## near-interface Ga dangling bond with three N back-bonds at Si3N4 on both polar faces of GaN, 0.6 Å into the GaN from interface 1, the Ga face, (0001), of GaN against Si3N4, total charge 0, reaction: Ga• + H2 → Ga-H + H
r2SCAN+rVV10 results
remark: one path at one site in one model; not checked against measurements
ΔE(∞), reactants and products each at infinite separation: 1.27 eV

## silicon dangling bond back-bonded to three silicon atoms near the interface of Si2N2O with Si(001), 1.0 Å into the Si from interface 2, total charge 0, reaction: Si• + HF → Si-F + H
HSE06 results
remark: one path at one site in one model; an end point may not be fully relaxed; not checked against measurements
ΔE(∞), reactants and products each at infinite separation: 0.61 eV

## a Ge dangling bond (backed by three Ge) near the interface of GeO2 on Ge(001), 1.5 Å into the Ge from interface 2, total charge 0, reaction: Ge• + HF → Ge-F + H
r2SCAN+rVV10 results
remark: one path at one site in one model; not checked against measurements
ΔE(∞), reactants and products each at infinite separation: 1.20 eV

## a Si dangling bond (backed by three Si) near the interface of HfSiO4 on Si(001), 0.6 Å into the Si from interface 1, the upper (001) face of Si against HfSiO4, total charge 0, reaction: Si• + H2 → Si-H + H
HSE06 results
remark: one path at one site in one model; this method missed its lab check
ΔE(∞), reactants and products each at infinite separation: 1.11 eV